- RbKF2 (space group R-3m): r2SCAN mean Bader basin volume (Rb) 25.8 Å³, mean Bader basin volume (K) 19.9 Å³, mean Bader basin volume (F) 18.2 Å³
- tetragonal Ge4 La2 Ni3 Sn1 (space group P-4m2, #115): r2SCAN mean Bader basin volume (La) 21.2 Å³, mean Bader basin volume (Ni) 15.1 Å³, mean Bader basin volume (Sn) 21.7 Å³, mean Bader basin volume (Ge) 19.0 Å³
- orthorhombic Ni4 Sc2 Si4 Ti1 (space group Immm, #71): r2SCAN mean Bader basin volume (Sc) 9.9 Å³, mean Bader basin volume (Ti) 11.1 Å³, mean Bader basin volume (Ni) 13.4 Å³, mean Bader basin volume (Si) 16.4 Å³
- orthorhombic Cu4 Rh1 Y1 (space group Cmmm, #65): r2SCAN mean Bader basin volume (Y) 15.1 Å³, mean Bader basin volume (Rh) 20.2 Å³, mean Bader basin volume (Cu) 13.4 Å³
- Mn2Co2NiRhAl2 (space group P-4m2): r2SCAN mean Bader basin volume (Mn) 10.5 Å³, mean Bader basin volume (Co) 14.5 Å³, mean Bader basin volume (Ni) 15.6 Å³, mean Bader basin volume (Rh) 20.2 Å³, mean Bader basin volume (Al) 5.8 Å³
- trigonal Co3 Ti2 V1 (space group P-3m1, #164): r2SCAN mean Bader basin volume (Ti) 9.6 Å³, mean Bader basin volume (V) 11.0 Å³, mean Bader basin volume (Co) 15.7 Å³
- monoclinic Cr1 La2 Mg1 O6 (space group C2/m, #12): r²SCAN+U mean Bader basin volume (La) 17.4 Å³, mean Bader basin volume (Mg) 4.3 Å³, mean Bader basin volume (Cr) 6.5 Å³, mean Bader basin volume (O) 12.0 Å³
- tetragonal Ag1 Ca2 Cu4 Ge3 (space group P-4m2, #115): r2SCAN mean Bader basin volume (Ca) 13.8 Å³, mean Bader basin volume (Cu) 16.0 Å³, mean Bader basin volume (Ag) 20.2 Å³, mean Bader basin volume (Ge) 21.5 Å³